Simulation summary

## tetragonal LaCu2Si2 (I4/mmm)
DFT-PBEsol results
a-axis lattice constant: 4.119 Å
c-axis length: 9.838 Å
crystallographic density Dx: 6.410 g cm⁻³
mean nearest-neighbor separation: 2.557 Å
shortest interatomic contact: 2.408 Å
observed: a = 4.152, c = 9.932 Å (ThCr2Si2 type, powder, 300 K, X-ray diffraction)

## monoclinic WMoSSe3 (Cm)
PBE+D3(BJ) results
a-axis lattice constant: 25.91 Å
cell parameter along the b axis: 3.247 Å
c-axis length: 5.617 Å